Compound	Case	Functional	Remark	Result
non-crystalline O-In-Ga-Zn (14.3 at.% In, 14.3 at.% Ga and 14.3 at.% Zn, balance O)	osmium on the indium site, average over sites	DFT (r2SCAN)	the same calculation in HSE06 failed its lab check; a learned potential made the glass	transition level above valence band (+3/+2) 0.31 eV; transition level above valence band (+2/+1) 1.36 eV; transition level above valence band (+1/0) 2.22 eV; transition level above valence band (+1/-1) 2.47 eV
non-crystalline O-Ta (28.6 at.% Ta, balance O)	zirconium on the tantalum site, average over sites	hybrid DFT (HSE06)	this method failed its lab check; a learned potential made the glass; the carrier often lies away from the defect	transition level above valence band (-1/-2) 4.71 eV; transition level below conduction band (-1/-2) 0.18 eV